First-principles data

NaCl(100)/BaS(100) junction
functional: r2SCAN+rVV10
work of separation: 0.29 J/m²
shortest distance across: 3.02 Å
interface dipole: 0.10 eV

Fd-3m ZnRh2O4(110) on P-4m2 InGaAs2(100) [zincblende (110)]
functional: r2SCAN+rVV10
work of separation: 2.41 J/m²
shortest distance across: 1.83 Å
interface dipole: 0.48 eV